Simulation summary

Calculations on PbCd<sub>2</sub>S<sub>3</sub> [Imm2, No. 44] (uniaxial [001] strain of +1.5%) with LDA yield a theoretical band gap of 1.69 eV.
With r2SCAN, we obtain for Ag<sub>2</sub>La<sub>3</sub>In [P4/mmm, No. 123] (same cell size and shape as Mg<sub>2</sub>La<sub>3</sub>In) (remark: doubtful: the average over energy may be far from the value at the Fermi level itself, and can even change the other way) a density of states within about 0.2 eV of the Fermi level of 1.026 states/eV per atom.
With HSE06, we obtain for ordered In<sub>0.5</sub>Al<sub>0.5</sub>Sb [R3m, No. 160] (uniaxial [11-20] strain of +1.6%) (remark: without LO-TO splitting) a highest zone-center phonon frequency of 321 cm⁻¹.
Calculations on weberite-type La<sub>3</sub>TaO<sub>7</sub> [Cmcm, No. 63] (uniaxial [100] strain of +0.5%) with r2SCAN yield a volume of 15.0 Å³ per atom.
Calculations on Ir<sub>4</sub>Ni [I4/m, No. 87] with r2SCAN yield a volume of 13.6 Å³ per atom.
With PET-OMAD-S+D3(BJ) (machine-learned potential), we obtain for 1T-stannic sulfide ([0001], [11-20] shear strain component = +0.75%) (remark: doubtful: it relaxed to a cell whose proportions differ from the given one's by over 8%) an energy relative to the unstrained cell of 0.062 meV/atom and a shear stress of 0.120 GPa.
Calculations on Pt<sub>2</sub>AgGa [P4/mmm, No. 123] with PET-OMat-S (machine-learned potential) yield an elastic constant C44 of 53.77 GPa, a Poisson's ratio (Hill average) of 0.348, a longitudinal speed of sound in a polycrystal of 3.898 km/s, a transverse speed of sound in a polycrystal of 1.883 km/s and an elastic Debye temperature of 251.1 K.
Calculations on BaCd2C3N6 [C2/m] with evGW@r²SCAN yield a theoretical band gap of 4.36 eV.
Calculations on HgCd<sub>2</sub>SSe<sub>2</sub> [Cm, No. 8] with SG4 yield a theoretical band gap of 0.00 eV.
With HISS, we obtain for In<sub>2</sub>CO [I-42d, No. 122] a theoretical band gap of 1.34 eV.
With HSE06+D3, we obtain for ordered BeTe<sub>0.75</sub>S<sub>0.25</sub> [Pm, No. 6] a theoretical band gap of 2.25 eV.
Calculations on Sr3CaMg2 [P4/mmm] with PBEsol (remark: without LO-TO splitting) yield a highest zone-center phonon frequency of 169 cm⁻¹.